Q: What does LAK on r²SCAN geometries give for an O atom (bonded to 1 Ga and 2 Zn; 1.89 Å from the defect) at an O vacancy (charge +2; the missing O was bonded to 2 Ga and 1 Zn; nearest metals Ga at 1.9 Å, Zn at 1.9 Å, Ga at 2.0 Å, Zn at 3.2 Å and Zn at 3.3 Å) in amorphous phase of InGaZnO4 (3 K/ps quench) (remark: such values missed their lab check; a learned potential made the glass; the sign means little, as η is near 1)?
A: The electric quadrupole coupling constant C_Q of the O-17 nucleus is 4.47 MHz.